formula; space group; method; remark; net magnetization [μB per atom]
ScHfRuCo; P4mm; PBEsol; doubtful; 0.05